{"formula": "Ag1 Cu1 S1", "sg": "Cmcm, No. 63", "xc": "PBEsol", "lowest optical phonon at the zone centre (negative if imaginary) [cm⁻¹]": 32.88}
{"formula": "Ga2 Pd9 Ta1", "sg": "I4/mmm, No. 139", "case": "ordered I4/mmm structure with 56% unlike-atom pairs", "xc": "r2SCAN", "calculated band gap [eV]": 0.00}
{"formula": "In1 Li2 Y2", "sg": "P4/mbm, No. 127", "xc": "r2SCAN", "remark": "doubtful: it includes the strain energy of another functional's geometry", "formation energy [eV/atom]": -0.18}
{"formula": "Po", "sg": "P3221, No. 154", "xc": "HSE06", "remark": "doubtful", "calculated band gap [eV]": 0.65, "observed": "Po (Pm-3m): band gap = 0 eV (metallic, no gap)"}
{"formula": "MnGe4S5", "sg": "I4", "case": "spins alternating (001) planes", "xc": "r2SCAN", "calculated band gap [eV]": 0.60}
{"formula": "Cu2HgSnS2Se2", "sg": "P1", "xc": "LDA", "remark": "doubtful: it includes the strain energy of another functional's geometry", "energy relative to the Fmm2 order [meV/atom]": 9.324}
{"formula": "Cl6 Ga1 Tl1", "sg": "C2, No. 5", "xc": "LDA", "median energy of the optical transitions [eV]": 7.467}
{"formula": "Rb3CrS4", "sg": "I-43m", "xc": "SevenNet-l3i5 (machine-learned potential)", "elastic constant C11 [GPa]": 34.10, "elastic constant C12 [GPa]": 10.27, "elastic constant C44 [GPa]": -6.31}
{"formula": "Al1 Hf1 Mg1 O6 Sc1", "sg": "R3, No. 146", "case": "same cell size and shape as MgAlGaHfO6", "xc": "BLYP", "mean electron effective mass [m_e]": 1.89}
{"formula": "TiCr2VC2", "sg": "P63/mmc", "case": "on the lattice of TiCr2AlC2", "xc": "PBEsol", "spin polarisation near the Fermi level [%]": 0.66}
{"formula": "Fe1 O4 Sb1", "sg": "I41md, No. 109", "case": "+2.4% biaxial strain parallel to (001)", "xc": "PBEsol", "volume [Å³/atom]": 11.4}
{"formula": "As3 Bi1 Se6", "sg": "P21/m, No. 11", "case": "-1.5% biaxial strain parallel to (001)", "xc": "HSE06", "calculated smallest direct gap [eV]": 1.307}
{"formula": "Ag1 Co2 Hf2", "sg": "P4/mbm, No. 127", "xc": "HSE06", "bulk modulus [GPa]": 152}
{"formula": "NbRu3", "sg": "I4/mmm", "xc": "RPA@r²SCAN", "formation energy [eV/atom]": -0.08}
{"formula": "Hf1 N4 V1 Zr2", "sg": "Cm, No. 8", "xc": "r2SCAN", "net magnetic moment [μB/atom]": 0.00}
{"formula": "Rh3IrAl4", "sg": "P4/mmm", "case": "+1% biaxial strain in the (110) plane", "xc": "TM", "density of states within about 0.2 eV of the Fermi level [states/eV per atom]": 0.294}
{"formula": "Mn2 Nb1 S6", "sg": "C2/m, No. 12", "xc": "rVV10", "net magnetic moment [μB/atom]": 0.58}
{"formula": "Ge1 Ni1 Rh1 Si3", "sg": "Cm, No. 8", "xc": "r2SCAN", "calculated band gap [eV]": 0.00}
{"formula": "α-ruthenocene (C10H10Ru)", "case": "+4.5% [100]/[001] shear strain", "xc": "rVV10", "remark": "doubtful: the cell isn't fully relaxed", "mean electron effective mass [m_e]": 1.32}
{"formula": "C3 Si7", "sg": "Cm, No. 8", "xc": "r2SCAN", "lattice constant a [Å]": 11.43, "lattice constant b [Å]": 3.298, "lattice constant c [Å]": 8.317, "density [g/cm³]": 2.844, "mean distance to the nearest neighbour [Å]": 1.993, "β of the conventional cell [°]": 119.9}
{"formula": "PdNiGe2", "sg": "P21/m", "case": "-2.4% uniaxial strain along [001]", "xc": "rev-vdW-DF2", "density of states within about 0.2 eV of the Fermi level [states/eV per atom]": 0.337, "energy relative to the unstrained cell [meV/atom]": 2.852, "uniaxial stress, positive in tension [GPa]": -2.215}
{"formula": "Ni2 O7 V2", "sg": "C2/c, No. 15", "case": "same cell size and shape as Zn2V2O7", "xc": "HSE06", "calculated band gap [eV]": 3.54}
{"formula": "Cs2PdF3Br", "sg": "Amm2", "xc": "HSE06", "lattice constant a [Å]": 4.169, "lattice constant b [Å]": 10.71, "lattice constant c [Å]": 8.584, "density [g/cm³]": 4.411, "mean distance to the nearest neighbour [Å]": 2.349}
{"formula": "Co1 Rh1 Ta1 Zn1", "sg": "I-4m2, No. 119", "xc": "SevenNet-0 (machine-learned potential)", "bulk modulus [GPa]": 189}